Compound  Symmetry  System  Functional  Remark  Result
Sn4Mn4La3 (011)  Immm  -  RPBE  on (011), O next to La, H to La and Sn  DFT-RPBE H2O dissociation barrier relative to the adsorbed molecule 0.51 eV; RPBE energy of the H2O dissociation transition state relative to the gas-phase molecule and clean surface -0.098 eV; final-state energy E_FS for H2O dissociation (adjacent fragments, RPBE) -1.08 eV
CoGa3N20O56 (010)  C2  spin-unpolarized  r2SCAN+rVV10  -  surface energy σ 0.23 J/m2